Simulation summary

crystal & symmetry & system & theory & remark & mean electron mass [electron masses] & experiment \\
\hline
Mo₄SSe₇ & Pm & biaxial ε∥ = -0.75%, (001) plane & rev-vdW-DF2 & doubtful & 0.54 & - \\
AlGaIn₂O₆ & R3 & -2.25% [1-100] uniaxial strain & PBEsol & - & 0.23 & - \\
TaAgO₃ & Pm-3m & +4.5% (001) biaxial strain, out-of-plane dimension fixed & LDA & - & 0.32 & - \\
CaMg2Bi2 & P-3m1 & - & PBE & - & 0.04 & - \\
HfHgCu₂S₄ & I-42m & - & PBE & - & 0.44 & - \\
Ti₂AuYO₆ & Pmn2₁ & - & PBEsol & - & 2.11 & - \\
Ga₃Al₄As₇ & R3m & - & LDA & - & 0.05 & - \\
WMo3O12 & Pm & +2.4% uniaxial strain along [100], other dimensions held & PBEsol & - & 1.12 & - \\
Sn₃SiO₈ & P2/m & under 10 GPa pressure & r2SCAN & - & 0.27 & - \\
SiGe₅N₈ & Pm & biaxial ε∥ = -3%, (010) plane & PBEsol & - & 0.32 & - \\
Hf₃N₂O₃ & Cmcm & -0.75% [100] uniaxial strain & PBE & - & 0.88 & - \\
Ga₄Cl₇ & R-3m & under 6 GPa pressure & r2SCAN & - & 0.55 & - \\
Sn₃S₄Se₂ & P-3m1 & - & LDA & - & 0.32 & - \\
Pb₄GeSeTe₄ & R3m & biaxial ε∥ = +0.8%, (0001) plane & PBEsol & - & 0.50 & - \\
TiHf₃O₈ & Amm2 & - & LDA & doubtful & 1.32 & - \\
Ti₂SnBa₃O₉ & P4/mmm & - & PBE & - & 0.67 & - \\
huanzalaite (WMgO₄) & - & biaxial ε∥ = +1.6%, (100) plane & AM05 & doubtful: the differences between the cells may be largely numerical noise or rounding & 2.28 & - \\
TaPb₂ScO₆ & Pmm2 & -2% [001] uniaxial strain & PBE & - & 0.33 & - \\
GeSc2Se2Te2 & I-4m2 & -2% biaxial strain in the (001) plane & mBJ & - & 0.50 & - \\
Mo₂W₂Se₇Te & Cm & - & r2SCAN+rVV10 & doubtful & 0.59 & - \\
Zr₃SnPb₂O₉ & P4/mmm & - & PBE & doubtful & 0.27 & - \\
2H-AlP & - & - & LDA & - & 0.31 & - \\
Nb₂O₅ & Pbam & uniaxial strain ∥ [010]: +1%, transverse dimensions constant & WC & - & 0.94 & Nb2O5 (α): electron mass 4 m_e (oxygen-deficient, n-type, Seebeck effect) \\
Sr3TeO6 & R-3 & - & PBE & - & 0.47 & - \\
NbTaCs₂O₆ & Pmm2 & - & WC & - & 0.49 & - \\
GeSiO₄ & F-43m & - & PBE & - & 0.48 & - \\
Bi₄SeS₅ & P2₁/m & - & r2SCAN & - & 0.38 & - \\
LiPOS & P3m1 & - & PBEsol & - & 0.33 & - \\
GeSSe & Pc & - & PBEsol & - & 0.63 & - \\
La2Lu2N3F3 & Pm & -1% biaxial strain in the (001) plane & PBEsol & - & 0.73 & - \\
K₂SeBr₆ & Fm-3m & -2% [110] uniaxial strain & LDA & doubtful & 0.25 & - \\
TiZrHfSiO₈ & P2 & biaxial ε∥ = +2%, (100) plane & PBEsol & doubtful & 1.09 & - \\